DFT results

LDA gives zinc-blende beryllium telluride (uniaxially strained by +2.4% along [110]) a hole mass (harmonic mean over directions) of 0.276 m_e, an energy relative to the unstrained cell of 3.859 meV/atom and a uniaxial stress, positive in tension of 2.461 GPa. r2SCAN predicts that CdBe7S5Se3 (space group P3m1, #156) has a hole mass (harmonic mean over directions) of 0.703 m_e. r2SCAN gives C12H8AgN5O3 (space group C2, #5) (remark: doubtful) a hole mass (harmonic mean over directions) of 4.004 m_e. r2SCAN gives Li3MoO3Cl3 (space group R3) (remark: doubtful) a hole mass (harmonic mean over directions) of 0.999 m_e. rVV10 gives CH4N2Se (space group P-42_1m, #113) (remark: doubtful) a hole mass (harmonic mean over directions) of 1.987 m_e. rev-vdW-DF2 gives HgB2C8N8 (space group P-3m1, #164) (under 0.5 GPa) (remark: doubtful) a hole mass (harmonic mean over directions) of 3.776 m_e. SCAN+rVV10 predicts that silver gallium sulfide (space group P3m1, #156) has a hole mass (harmonic mean over directions) of 0.545 m_e. r2SCAN predicts that CuAlTe2 (space group I-42d) has a hole mass (harmonic mean over directions) of 0.324 m_e. r²SCAN-L gives K2AcBiTe4 (space group P2/m, #10) a hole mass (harmonic mean over directions) of 0.660 m_e. mBJ predicts that magnesium tetraboride (space group Pnma, #62) ((001)-plane biaxial strain: +1.2%) has a hole mass (harmonic mean over directions) of 0.251 m_e. r²SCAN+D3(BJ) predicts that W4Se5Te3 (space group Cm, #8) (uniaxially strained by +3.6% along [010]) has a hole mass (harmonic mean over directions) of 0.885 m_e, an energy relative to the unstrained cell of 13.42 meV/atom and a uniaxial stress, positive in tension of 5.144 GPa. r²SCAN+rVV10 gives C3H3BrO2 (space group Cmc2_1, #36) (under 3 GPa) a hole mass (harmonic mean over directions) of 3.353 m_e and a median energy of the optical transitions of 8.792 eV.